Q: What does DFT (PBEsol) give for tetragonal Co₃Fe₄Pd (P4/mmm)?
A: The V/N is 11.7 Å³/atom.

Q: What does SevenNet-0 (machine-learned potential) give for Y2Re4SiGeC2 (Amm2) (+1.6% biaxial strain in the (001) plane)?
A: The strain energy is 4.788 meV/atom and the average in-plane stress (tensile positive) is 3.005 GPa.